| compound | symmetry | case | functional | remark | highest Γ-point phonon frequency [cm^-1] |
|---|---|---|---|---|---|
| Ag2CuSnTe4 | I-42m | - | SevenNet-l3i5 (machine-learned potential) | without LO-TO splitting | 174 |
| PdSeSr2 | R-3m | - | PET-OMat-S (machine-learned potential) | without LO-TO splitting | 150 |
| AlO2SY | P4mm | same cell size and shape as BiAlO2S | LDA | without LO-TO splitting | 574 |
| AuLaNaP | F-43m | - | PBEsol | without LO-TO splitting | 183 |
| AsBaGeRh2 | I4mm | (001)-plane biaxial strain: +3% | MACE-MPA-0 (machine-learned potential) | without LO-TO splitting | 208 |
| HfMoRhZr | P4mm | at a pressure of 9 GPa | PBEsol | doubtful: differences from other cells or methods may come from unequal k-meshes, smearings or other settings; without LO-TO splitting | 232 |
| HfN3TiZr | P-6m2 | - | PET-MAD-S 1.6 (machine-learned potential) | without LO-TO splitting | 669 |
| CsAgLi2Sn2S4 | Cm | - | PBEsol | without LO-TO splitting | 485 |
| stannite-type Cu2SiTe4Zn | - | - | PBEsol | without LO-TO splitting | 345 |
| hafnium tungstate (HfW2O8) | P-3m1 | - | HSE06+D3 | without LO-TO splitting | 1082 |
| K2ThAu2Te4 | C2/m | - | PET-MAD-S 1.6 (machine-learned potential) | without LO-TO splitting | 156 |
| Cu2GeS3 | Imm2 | - | PET-OMat-S (machine-learned potential) | without LO-TO splitting | 372 |
| CsI4K2Tl | P2/m | - | PBEsol | without LO-TO splitting | 117 |
| BaC2Fe2 | I4/mmm | (001)-plane biaxial strain: -3% | MACE-MPA-0 (machine-learned potential) | without LO-TO splitting | 555 |
| MoAl4 | I4/m | - | PBEsol | without LO-TO splitting | 376 |
| CaLaPt4 | F-43m | - | MACE-MPA-0 (machine-learned potential) | without LO-TO splitting | 195 |